## amorphous GaZnO_x (Ga/Zn = 5/1), Ga atom (bonded to 6 O; to 5 O without the defect; 3.95 Å from the defect) at interstitial H (charge -1; as a hydroxyl; nearest metals Ga at 2.5 Å, Ga at 2.5 Å, Ga at 2.5 Å, Zn at 2.6 Å and Ga at 3.2 Å)
r2SCAN results
remark: such values missed their lab check; a learned potential made the glass; metals trap two of the electrons
C_Q (e²qQ/h) of ⁷¹Ga: -19.3 MHz
quadrupolar asymmetry: 0.70

## amorphous InGaO_x (In/Ga = 1/5), Ga atom (bonded to 4 O; 1.70 Å from the defect) at an O vacancy (charge +2; the missing O was bonded to 3 Ga; nearest metals Ga at 1.7 Å, Ga at 2.1 Å, Ga at 2.2 Å, Ga at 2.5 Å and Ga at 3.3 Å)
LAK on r2SCAN geometries results
remark: such values missed their lab check; a learned potential made the glass; the sign means little, as η is near 1
C_Q (e²qQ/h) of ⁷¹Ga: 13.0 MHz

## amorphous Ga-Zn oxide (Ga:Zn = 1:2), Ga atom (bonded to 4 O at 1.82 to 1.92 Å) (the lower in coupling of 2 such), defect-free, quenched sample 6
r2SCAN results
remark: such values missed their lab check; a learned potential made the glass
C_Q (e²qQ/h) of ⁷¹Ga: -14.2 MHz
quadrupolar asymmetry: 0.34

## amorphous In-Ga oxide (In:Ga = 2:1), Ga atom (bonded to 4 O; 3.52 Å from the defect) at an O vacancy holding one H (charge +1; as H on metal; the missing O was bonded to 1 In and 2 Ga; nearest metals Ga at 1.9 Å, Ga at 2.5 Å, In at 2.6 Å, In at 2.9 Å and Ga at 3.6 Å)
HSE06 on r2SCAN geometries results
remark: such values missed their lab check; a learned potential made the glass
C_Q (e²qQ/h) of ⁷¹Ga: 16.7 MHz

## non-crystalline In–Ga–Zn oxide with [In]:[Ga]:[Zn] = 1:4:1, Ga atom (bonded to 4 O; 3.76 Å from the defect) at an O vacancy holding one H (charge +1; as H on metal; the missing O was bonded to 2 Ga and 1 Zn; nearest metals Ga at 1.7 Å, Ga at 2.2 Å, Zn at 2.7 Å, Ga at 2.9 Å and Ga at 3.5 Å)
LAK on r2SCAN geometries results
remark: such values missed their lab check; a learned potential made the glass; the sign means little, as η is near 1
C_Q (e²qQ/h) of ⁷¹Ga: 19.1 MHz

## a-InGaZnO4, Ga atom (bonded to 4 O; 3.91 Å from the defect) at an O vacancy holding one H (charge -1; as H on metal; the missing O was bonded to 1 In, 2 Ga and 1 Zn; nearest metals Zn at 1.9 Å, Ga at 1.9 Å, In at 2.5 Å, Ga at 2.9 Å and Ga at 3.1 Å)
HSE06 on r2SCAN geometries results
remark: such values missed their lab check; a learned potential made the glass; it may ionize in a larger cell; metals trap two of the electrons, and in HSE06 such forms are almost never as stable as charge +1; includes a lasting rearrangement of the glass
C_Q (e²qQ/h) of ⁷¹Ga: 12.6 MHz

## amorphous GaZnO_x (Ga/Zn = 1/1), Ga atom (with a share of the trapped electrons; neighbours O at 1.82 and 1.89 Å; nearest metal Ga at 2.43 Å; 1.2 Å from the defect) at an O vacancy (charge 0; the missing O was bonded to 2 Ga and 1 Zn; nearest metals Ga at 1.2 Å, Ga at 1.7 Å, Zn at 2.7 Å, Ga at 3.1 Å and Zn at 3.3 Å)
LAK on r2SCAN geometries results
remark: such values missed their lab check; a learned potential made the glass
C_Q (e²qQ/h) of ⁷¹Ga: 55.2 MHz
quadrupolar asymmetry: 0.72

## amorphous GaZnO_x (Ga/Zn = 2/1), Ga atom (bonded to 4 O at 1.83 to 1.88 Å) (the higher in coupling of 2 such), defect-free, quenched sample 8
r2SCAN results
remark: such values missed their lab check; a learned potential made the glass
C_Q (e²qQ/h) of ⁷¹Ga: 14.9 MHz
quadrupolar asymmetry: 0.56

## non-crystalline In–Ga–Zn oxide with [In]:[Ga]:[Zn] = 1:3:6, Ga atom (bonded to 4 O; 3.72 Å from the defect) at an O vacancy with one H 2.9 Å away (charge -1; as H on metal; the missing O was bonded to 1 Ga and 3 Zn; the metals nearest to the vacant site are Zn at 1.7 Å, Ga at 1.7 Å, Zn at 1.7 Å, Zn at 2.6 Å and Zn at 2.9 Å)
r2SCAN results
remark: such values missed their lab check; a learned potential made the glass; metals trap two of the electrons, and in HSE06 such forms are almost never as stable as charge +1
C_Q (e²qQ/h) of ⁷¹Ga: 16.4 MHz
quadrupolar asymmetry: 0.28

## non-crystalline In–Ga–Zn oxide with [In]:[Ga]:[Zn] = 3:2:1, Ga atom (bonded to 4 O; 3.53 Å from the defect) at an O vacancy (charge +2; the missing O was bonded to 1 In, 2 Ga and 1 Zn; nearest metals In at 2.3 Å, Ga at 2.3 Å, Ga at 2.4 Å, Zn at 2.9 Å and Ga at 3.0 Å)
HSE06 on r2SCAN geometries results
remark: such values missed their lab check; a learned potential made the glass
C_Q (e²qQ/h) of ⁷¹Ga: 12.1 MHz

## amorphous InGaO_x (In/Ga = 1/2), Ga atom (bonded to 4 O; 2.55 Å from the defect) at an O vacancy (charge +2; the missing O was bonded to 2 In and 1 Ga; nearest metals In at 1.6 Å, Ga at 2.6 Å, In at 2.6 Å, Ga at 3.1 Å and Ga at 3.6 Å)
r2SCAN results
remark: such values missed their lab check; a learned potential made the glass; includes a lasting rearrangement of the glass
C_Q (e²qQ/h) of ⁷¹Ga: 41.7 MHz
quadrupolar asymmetry: 0.75

## non-crystalline In–Ga–Zn oxide with [In]:[Ga]:[Zn] = 1:2:1, Ga atom (bonded to 5 O; 3.38 Å from the defect) at interstitial H (charge -1; as H on metal; nearest metals Zn at 1.7 Å, Ga at 1.9 Å, Zn at 2.4 Å, Ga at 2.5 Å and In at 3.4 Å)
LAK on r2SCAN geometries results
remark: such values missed their lab check; a learned potential made the glass; usually not the lowest form at this charge
C_Q (e²qQ/h) of ⁷¹Ga: 17.3 MHz